First-principles data

## hafnium oxide HfO₂ in Pca2₁, #29, nearest-neighbor F_O–Sc_Hf pair, charge +1, spin 1/2, on the O site with 3 Hf at a mean 2.10 Å, about C1 symmetry, nucleus: F with 1 Sc at 2.15 Å, 2 Hf at 2.24 to 2.26 Å and 1 O at 2.47 Å, part of the defect, 2.96 Å from the atom with the most spin
r2SCAN on HSE06 geometries results
remark: a lower, rearranged state exists; the electron may be partly the host's own; in a test radical the isotropic part was over 25% off the all-electron value
¹⁹F isotropic hfc constant: -2.45 MHz
anisotropic ¹⁹F hyperfine constant b (A∥ = a + 2b): 1.44 MHz